First-principles data

Compound  Symmetry  Method  Remark  ΔE_mix vs. Ama2 CdIn2S4 and Ama2 CdGa2S4 [meV per atom]
Cd2In3GaS8  C2, no. 5  r2SCAN+D3(BJ)  doubtful: it includes the strain energy of another functional's geometry  2.969
CdInGaS4  Ama2, no. 40  LDA  doubtful: it includes the strain energy of another functional's geometry  -16.76